formula	symmetry	case	method	result	measured
TiO2 (titanium dioxide)	#137	in the unit cell of HfO2	GW (G0W0@PBE)	calculated smallest direct gap 3.225 eV	unstrained TiO2 (anatase, I41/amd): smallest direct gap = 3.5 eV
Mo2Se3Te	#156	uniaxially strained by -1% along [11-20]	MACE-MPA-0+D3(BJ) (machine-learned potential)	lowest Γ-point phonon frequency excluding acoustic modes (imaginary reported as negative) 20.60 cm⁻¹	-
InAl2As2Sb	#44	-	r2SCAN	atomic volume 27 Å³/atom	-
HgZn5Te6	#8	-	MS2	CBM effective mass 0.08 m₀	-